Computed values

| Crystal | System | Method | Remark | Result |
|---|---|---|---|---|
| low-cristobalite SiO2(101) carrying 4.9 single (Q³) SiOH groups per 100 Å² | reaction O-SiH2(NHtBu)* + OH → O-SiH(NHtBu)* + H2O (hydrogen abstraction by a radical; following O-H* + SiH2(NHtBu)2 → O-SiH2(NHtBu)* + tBuNH2; the grafted Si is bonded to one O of the surface), 1.63 nm² surface cell | HSE06-D3(BJ)//r²SCAN+rVV10 with a ωB97M-V cluster correction | not checked against measurements; no saddle was found | overall energy barrier including desorption (largest rise from any state to a subsequent one) 0.10 eV |
| β-Si3N4(0001) surface with 6.0 NH2/nm² and 6.0 NH/nm² | reaction Si-N-H* + Ti(NMe2)4 → Si-N-Ti(NMe2)3* + HNMe2 (next cycle's ligand exchange; following N-H* + SiCl4 → N-SiCl3* + HCl and then N-SiCl3* + NH3 → N-SiCl2(NH2)* + HCl and then N-SiCl2(NH2)* + NH3 → N-SiCl(NH2)2* + HCl and then N-SiCl(NH2)2* + NH3 → N-Si(NH2)3* + HCl; the grafted Si is bonded to one NH of the surface), 1.50 nm² surface cell | rev-vdW-DF2//r²SCAN+rVV10 | r2SCAN+rVV10 missed its lab check on barriers; includes a rearrangement after desorption | overall energy barrier including desorption (largest rise from any state to a subsequent one) 0.66 eV |
| α-AlF3(01-12) at its fivefold site | ligand transfer F* + SiCl3(CH3) → Cl* + SiFCl2(CH3), which hands Cl to a top Al atom (originally bonded to 5 F), 1.92 nm² cell | rev-vdW-DF2//r²SCAN+rVV10 | r2SCAN+rVV10 missed its lab check on barriers; a more strongly bound state lies off this path; the ligand ends on another atom | overall barrier including desorption (largest rise from any state to a later one) 0.56 eV |
| hydroxylated wurtzite ZnO(0001), with 5.6 bridging OH per nm² | reaction OH* + H2O2 → OOH* + H2O (surface group's replacement), 1.08 nm² cell | ωB97M-V//r²SCAN+rVV10 | not checked against measurements; no saddle was found; the barrier from the intact adsorbed state is unknown; the polar slab has an unscreened field; the product isn't quite the equation's | overall energy barrier including desorption (largest rise from any state to a later one) 0.93 eV |